Ti-site Ga neighboring Ti-site Ga in rutile TiO₂ (charge -1, spin 1/2, about C2 symmetry, nucleus: Ti with 6 O at 1.92 to 2.01 Å, 4.53 Å from the atom with the most spin, mean of 2 alike) was studied in hybrid DFT (HSE06) (remark: this charge is never the stable one), where its isotropic ⁴⁷Ti hyperfine coupling a equals -0.31 MHz, its axial ⁴⁷Ti hyperfine coupling b (A∥ = a + 2b) equals -0.11 MHz, its quadrupole coupling eQVzz/h of ⁴⁷Ti equals -20.6 MHz, its field-gradient asymmetry η equals 0.50 and its net spin on the atom (in its Voronoi cell) equals 0.000 electrons.
Within PBEsol on HSE06 geometries, Hf-site Ti neighboring an O vacancy in polar orthorhombic HfO₂ [Pca2₁] (charge -2, spin 1, on the O site with 4 Hf at a mean 2.18 Å, about C1 symmetry, nucleus: Ti with 6 O at 2.19 to 2.36 Å, part of the defect and with the most spin) (remark: transition-metal guests' couplings missed their lab check; much of the isotropic part may be the PAW potential's error; the electron may be partly the host's own; the orbital term is left out, and may be large) is found to have an isotropic ⁴⁷Ti hyperfine coupling a of 22.0 MHz.